DFT results

Calculations on H2O adsorbed on a free monolayer of MoS2 (coverage 0.72 per nm², intact) with r2SCAN+rVV10 yield a shortest nonbonded distance from adsorbate H to surface S of 2.79 Å and a largest change in O-H bond length on adsorption of 0.002 Å.